DFT results

According to r2SCAN meta-GGA, Cu6 Si2 Sr1 (P4/mmm, No. 123) has a bulk modulus K of 107 GPa.
According to r2SCAN+rVV10, As1 Na1 Pb1 (P6₃mc, No. 186) has a bulk modulus K of 26 GPa.